Calculated properties

Within r2SCAN, Sb migration by the vacancy mechanism in RhAl (Pm-3m) (on Al's site, paired with a vacancy of Al) is found to have a Bader charge of Sb (in the lowest state) of 0.56 e, a magnetic moment of Sb (in the lowest state) of 0 μB, a relaxation volume (in the lowest state) of 2.3 Å³, a shortest Sb-Rh distance (in the lowest state) of 2.58 Å and a shortest Sb-Al distance (in the lowest state) of 3.04 Å.